First-principles data

compound & symmetry & case & method & remark & result \\
\hline
HCHO(a) → CH₂(a) + O(a) on the Si-terminated (110) face of Mo₃Si & - & - & RPBE//rev-vdW-DF2 & - & intrinsic activation energy of the surface step, from the adsorbed reactant 0.76 eV; transition-state energy relative to the gas-phase reactant 0.10 eV \\
Al₇BN₈ & No. 8 & substitutional tin impurity at the aluminum site (Sn_Al), atomically ordered alloy, substitution at the 4b Wyckoff site, 4 neighbouring N atoms, average site–N distance 1.90 Å & r2SCAN & - & number of unpaired spins in charge state +1 0.0; number of unpaired spins in charge state 0 1; number of unpaired spins in charge state -1 0.0; μ_Sn in the PAW sphere at defect charge state q = 0 0.14 μ_B \\
amorphous InGaZnO_x (In/Ga/Zn molar ratio 4/2/3) & - & O atom (bonded to 1 In and 2 Ga; 3.83 Å from the defect) at an O vacancy holding two H (charge +2; as one H on metal and a hydroxyl; the missing O was bonded to 3 In and 1 Zn; nearest metals In at 2.0 Å, Zn at 2.1 Å, In at 2.3 Å, In at 2.7 Å and Ga at 3.1 Å) & r2SCAN & not checked against measurements; a learned potential made the glass; without the cell's charged background, about 0.2 eV higher per unit of positive charge; with the core hole its sign may differ & O 1s BE shift (initial state only) vs. mean O BE of the defect-free film 0.71 eV; initial-state O 1s core-level binding energy shift relative to the same atom in the defect-free structure 0.35 eV \\
the first transition state in the aqueous cleavage of the Si-O bond of Si(OSiH3)2(OH)-OSiH3 (a cluster model of SiO2) by water (helped by NH3) & - & 3 further explicit waters, etchant at 1 mol/L, associative path; at this point: Si-O forms and H transfer & ωB97M-V/SMD//B3LYP-D4 & - & Si–O(leaving group) Wiberg bond index 0.65; intrinsic atomic orbital (IAO) charge on the Si center 1.86 e; partial charge on the leaving oxygen from intrinsic atomic orbital analysis -1.01 e; forming-bond Si–O Wiberg index 0.40 \\